Computed values

DFT-HSE06 run on Li2Cr2TiS6 [C2/m] finished: theoretical band gap = 1.7 eV
DFT-HSE06 run on triclinic BaF6SnV [P1, no. 1] finished: theoretical band gap = 3.0 eV
DFT-HSE06 run on monoclinic La2NiSi2 [C2/m, no. 12] finished: theoretical band gap = 0.0 eV
r²SCAN+rVV10 run on tetragonal Ba8Sb5Te [I-4, no. 82] finished: theoretical band gap = 0.0 eV
DFT-r2SCAN run on TiPd2Au [Pmmn] finished: theoretical band gap = 0.0 eV
DFT-r2SCAN run on rhombohedral F15LaZr3 [R3m, no. 160] finished: theoretical band gap = 6.7 eV
DFT-r2SCAN run on orthorhombic AlSc3Zn3 [Imm2, no. 44] finished: theoretical band gap = 0.0 eV
r²SCAN+rVV10 run on Au2GaTa2Se4 [P3m1] finished: theoretical band gap = 0.0 eV
DFT-HSE06 run on MnSnCl4 [Pmn21] finished: theoretical band gap = 4.1 eV
DFT-r2SCAN run on monoclinic Mn2Pt4Zn3 [C2/m, no. 12] finished: theoretical band gap = 0.0 eV
DFT-HSE06 run on cubic Cl6LiScTl2 [Fm-3m, no. 225] finished: theoretical band gap = 5.1 eV
DFT-HSE06 run on rhombohedral CrNa4S8Ti3 [R3m, no. 160] finished: theoretical band gap = 1.2 eV